Calculated properties

## Al2 Mo1 Ti3 (#164)
phonons alone in PBEsol, at 300 K results
mean free path of electrons at 300 K: 8.1 nm

## Sr2SnSe4 (Ama2)
QSGW results
calculated band gap: 3.82 eV

## B1 Fe5 Ge2(4 1 1) surface (#140)
r²SCAN results
surface energy: 1.43 J/m²

## Al4 Co5 Mn1 (#123)
r2SCAN, with independent particles results
film's extinction coefficient k at 365 nm: 2.27
film's refractive index n at 365 nm: 2.46

## Ca1 Pt1 Zn2(0 4 1) surface (#63)
r²SCAN results
surface energy: 0.94 J/m²

## Ca2 Rh1 Sr1 (#62)
r²SCAN results
density: 3.56 g/cm³
energy above competing phases: 34 meV/atom
cohesive energy: 3.10 eV/atom
states at Fermi level: 0.57 per eV per atom

## tetragonal Ba2YCu3O6 (P4/mmm)
r2SCAN+U results
remark: without LO-TO splitting
highest zone-center phonon: 632 cm⁻¹

## Sr3Au2 (R-3), (10-11) surface
r²SCAN results
surface energy: 0.47 J/m²

## B1 Cu2 In1 Se4 (#82)
r2SCANh results
magnetic moment: 0.00 μB per atom

## β-arsenic telluride(0001) surface (#166)
r2SCAN+rVV10 results
ionization energy: 4.99 eV

## B2 Os1 Y1(0 1 1) surface (#62)
r²SCAN results
surface energy: 2.11 J/m²

## Ag2 Mn1 Se4 Si1(0 1 0) surface (#7)
r²SCAN results
surface energy: 0.25 J/m²

## K1 N1 O3 Si2 (#182)
r2SCAN, harmonic results
lowest optical phonon at Γ (negative if imaginary) by r2SCAN: 64 cm⁻¹
highest phonon at Γ without the LO shift by r2SCAN: 1378 cm⁻¹
lowest phonon among the waves that double the cell (negative if imaginary) by r2SCAN: 39 cm⁻¹
top of the phonon spectrum by r2SCAN: 1387 cm⁻¹
mean phonon frequency by r2SCAN: 494 cm⁻¹
ratio of the lowest phonon gap's upper edge to its lower (1 if there is no gap) by r2SCAN: 1.21

## Fe13 Ge2 (#2)
r²SCAN results
formation energy: -0.04 eV per atom

## Ag3 Se1 Te1 (#155)
HSE06 results
calculated band gap: 0.00 eV

## lead zinc vanadate hydroxide (#19), temperature: 300
r2SCAN+U results
lattice thermal conductivity in its best direction at 300 K by the Boltzmann equation in r2SCAN+U: 1.18 W/(m K)
mean lattice thermal conductivity with one isotope of each element at 300 K by the Boltzmann equation in r2SCAN+U: 1.11 W/(m K)
share of the heat-carrying phonons' scattering that is by four-phonon collisions at 300 K by the Boltzmann equation in r2SCAN+U: 16.1 %
free path beyond which half of the heat is carried at 300 K by the Boltzmann equation in r2SCAN+U: 8.7 nm
lattice thermal conductivity along a at 300 K by the Boltzmann equation in r2SCAN+U: 0.99 W/(m K)
lattice thermal conductivity along b at 300 K by the Boltzmann equation in r2SCAN+U: 1.18 W/(m K)